DFT results

formula & symmetry & theory & reflectance at a wavelength of 450 nm [%] & reflectance at a wavelength of 550 nm [%] & reflectance at a wavelength of 633 nm [%] & reflectance at a wavelength of 650 nm [%] \\
\hline
Sc2TiP3 & C2/m, no. 12 & r2SCAN & 42 & 43 & 41 & 41 \\
Zr3Ti & Pmmn & r2SCAN & 62 & 64 & 62 & 61 \\